DFT results

When the (Nᵢ–B_Ga) defect complex in GaN (gallium(III) nitride) (Cs-symmetric defect, net charge +3) is calculated with RPBE at r2SCAN's lattice, the mean distance from N to 2 N neighbours (for the defect's N) is 1.330 Å and the mean distance from B to 3 N neighbours (for the defect's B) is 1.462 Å.